Simulation summary

| formula | space group | case | functional | remark | result |
|---|---|---|---|---|---|
| KCuO | I4/mmm | - | DFT-r2SCAN | - | electron DOS effective mass 1.0 m_0; conduction band effective density of states Nc at 300 K 2.5e+19 per cm³; splitting between the lowest and second-lowest conduction bands 0.72 eV; hole effective mass 7.6 m_0; effective hole mass for density of states calculations 7.6 m_0; effective density of states at the valence band edge at 300 K 5.2e+20 per cm³ |
| FeTcF6 | P-1 | - | DFT-HSE06 | - | calculated energy gap 2.2 eV |
| Ca2P | Fm-3m | - | r2SCAN+rVV10 | - | unscreened free-carrier plasma energy ħω_p 3.41 eV; lowest volume plasmon energy Ep 1.18 eV; interband absorption onset energy 1.41 eV; transparency window width above the plasmon energy 0.24 eV; solar energy absorption of an opaque layer 69 %; luminous transmittance of a 10 nm thick film 69 % |
| Hf2N2Te | Immm | - | DFT-r2SCAN | - | hydrostatic pressure coefficient of the energy gap 29.4 meV/GPa; calculated dE_g/d ln V -3.59 eV; calculated volume deformation potential of the minimum direct band gap -2.64 eV; incompressibility K 122 GPa |
| Pd9Al2Sb | P4/mmm | - | DFT-r2SCAN | - | ε″ (interband, 0.5 eV) 49; ε″ (interband, 0.75 eV) 44; ε″ (interband, 1 eV) 38; ε″ (interband, 1.25 eV) 40; ε″ (interband, 1.5 eV) 38; ε″ (interband, 2 eV) 28 |
| TiTa5Sn2 | P-4m2 | 119Sn Mössbauer spectrum | DFT-r2SCAN | - | isomer shift (IS) at the Sn site relative to CaSnO3 or SnO2 1.30 mm/s; quadrupole splitting ΔEQ of Sn 0.03 mm/s; principal component of the electric field gradient at the tin site -0.30 ×10²¹ V/m²; quadrupole asymmetry parameter for tin 0.97 |
| Sr2Pt2Zn | C2/c | - | DFT-r2SCAN | - | principal component of the electric field gradient at the strontium site 8.15 ×10²¹ V/m²; quadrupole asymmetry parameter for strontium 0.69; Sr quadrupolar coupling magnitude 60.1 MHz; highest nuclear quadrupole resonance frequency of strontium 9.63 MHz; principal component of the electric field gradient at the zinc site -7.32 ×10²¹ V/m²; quadrupole asymmetry parameter for zinc 0.38 |
| SrCu3Hf4O12 | Im-3 | - | r2SCAN+U | - | energy above the hull (EAH) 40 meV/atom; mass per unit volume 8.41 g/cm³; DFT+SOC formation energy -2.892 eV/atom |
| antifluorite Ca2Si | - | - | r2SCAN shifted to the HSE06 gap | - | optical absorption coefficient for vertical transitions at a wavelength of 589 nm 20 per μm; ideal solar cell efficiency η (thickness L = 0.5 μm, direct absorption) 30.1 % |
| Hf(SO4)2 | Pnma | - | r2SCAN shifted to the HSE06 gap | - | photon energy at which the direct absorption coefficient reaches 1 μm⁻¹ 6.29 eV; calculated excess of the optical onset over the energy gap 0.06 eV; photon energy at which the direct absorption coefficient reaches 10 μm⁻¹ 6.60 eV; optical absorption coefficient for vertical transitions at a wavelength of 589 nm 0.00 per μm; ideal solar cell efficiency η (thickness L = 0.5 μm, direct absorption) 0.0 % |
| Fe(VO)2(PO4)2 | P2_1/c | - | r2SCAN+U | - | G 53.0 GPa; modulus of elasticity in tension 135 GPa; Poisson's ratio 0.28; mass per unit volume 3.65 g/cm³; incompressibility K 93.2 GPa; A^U 0.87 |
| Sr6IrIn2 | P2_1/c | Mössbauer hyperfine parameters of 193Ir | DFT-r2SCAN | - | Ir Mössbauer isomer shift with respect to iridium metal 3.21 mm/s |
| Ti3PdAl2C | Fd-3m | - | DFT-r2SCAN | - | Pd quadrupolar coupling magnitude 45.4 MHz; highest nuclear quadrupole resonance frequency of palladium 13.6 MHz; principal component of the electric field gradient at the aluminum site -0.09 ×10²¹ V/m²; quadrupole asymmetry parameter for aluminum 0.00; Al quadrupolar coupling magnitude 0.331 MHz; highest nuclear quadrupole resonance frequency of aluminum 0.099 MHz |
| Pr2SbO5F | P21/c | - | r2SCAN shifted to the HSE06 gap | - | n∞ 1.95; electronic dielectric constant 3.81; index of refraction n for 589 nm light 1.98; birefringence in the long-wavelength limit 0.028; double refraction for 589 nm light 0.029; constringence 46 |
| TiIr2Al8 | Immm | Mössbauer hyperfine parameters of 193Ir | DFT-r2SCAN | - | Ir Mössbauer isomer shift with respect to iridium metal 0.50 mm/s |
| La2Te4SO14 | P-1 | - | DFT-r2SCAN | - | stiffness coefficient c44 25.6 GPa; stiffness coefficient c55 14.5 GPa; stiffness coefficient c66 15.5 GPa; stiffness coefficient c14 -2.7 GPa; stiffness coefficient c15 4.3 GPa; stiffness coefficient c16 5.2 GPa |
| AgCm2Cl8 | C2/m | - | r2SCAN+rVV10 | - | electron effective mass along b 3.0 m_0; electron m* at 4° relative to the c axis 9.1 m_0 |
| W3MoCr4 | P4/mmm | - | DFT-r2SCAN | - | ε″ (interband, 3 eV) 26; ε″ (interband, 5 eV) 22 |
| NaAgMoBr6 | P-31c | - | r2SCAN+U+rVV10 shifted to the HSE06 gap | - | n∞ 2.35; electronic dielectric constant 5.54; index of refraction n for 589 nm light 1.88; birefringence in the long-wavelength limit 0.164; double refraction for 589 nm light 0.572; photon energy at which the direct absorption coefficient reaches 1 μm⁻¹ 1.16 eV |
| LiIn2AsSe2 | I-4m2 | - | DFT-HSE06 | - | calculated energy gap 1.5 eV |
| K2MnSn3O8 | R3m | - | r2SCAN with spin–orbit coupling | - | magnetic anisotropy energy density 0.018 MJ/m³; magnetic anisotropy ΔE 0.025 meV per magnetic atom |
| MoNiP2 | P6_3/mmc | - | DFT-r2SCAN | - | ratio of absorption cross-section to particle volume for a small sphere suspended in water at wavelengths of 400 to 700 nm 11 μm²/μm³; ratio of absorption cross-section to particle volume for a small sphere suspended in water at wavelengths of 700 to 1350 nm 5.0 μm²/μm³ |
| CaAl2Si3O10·3H2O | Cc | - | DFT-r2SCAN | - | energy separation ΔE to the next valence band 0.00 eV |
| ZrTaW4 | F-43m | - | DFT-r2SCAN | - | DOS at EF 0.42 per eV per atom |
| C12H16N2O3 | P-1 | - | r2SCAN+rVV10 shifted to the HSE06 gap | - | n∞ 1.67; electronic dielectric constant 2.80; index of refraction n for 589 nm light 1.70; birefringence in the long-wavelength limit 0.156; double refraction for 589 nm light 0.176; constringence 35 |
| VMn3Co4 | I4/mmm | - | DFT-r2SCAN | - | K0 178 GPa |
| La2Rh2Zn15 | R-3m | - | DFT-r2SCAN | metallic, and in good metals electrons carry most of the heat | B/G 2.09; longitudinal speed of sound 4.39 km s⁻¹; vt 2.38 km s⁻¹; average speed of sound 2.65 km s⁻¹; Debye temperature TD 312 K; minimal lattice thermal conductivity (k_min) 0.80 W m⁻¹ K⁻¹ |
| Ti5Co4Ga | P4/mmm | - | DFT-r2SCAN | - | average volume per atom 14 Å³/atom |
| SrNi3Zn9 | C2/m | - | DFT-r2SCAN | - | L* value 82; a* (CIELAB colour) 0.00; CIE 1976 b* coordinate -1; CIE 1976 a,b chroma 1 |
| CsAuP2S7 | C2/c | - | r2SCAN+rVV10 shifted to the HSE06 gap | - | principal index of refraction at λ = 589 nm with vibration direction 41° from c 2.27; n (E ∥ b, λ = 589 nm) 2.36; refractive index for 589 nm light polarised at an angle of 41° to the a-axis 2.81 |
| ZrMn3Zn9 | C2/m | - | DFT-r2SCAN | - | formation energy per atom -0.1 eV/atom |
| BaIn2Si2 | Cmcm | - | DFT-r2SCAN | - | unscreened free-carrier plasma energy ħω_p 2.45 eV; smallest eigenvalue of the unscreened plasma frequency tensor 1.95 eV; lowest volume plasmon energy Ep 11.66 eV; solar energy absorption of an opaque layer 51 %; luminous transmittance of a 10 nm thick film 17 %; hyperbolic window width 0.07 eV |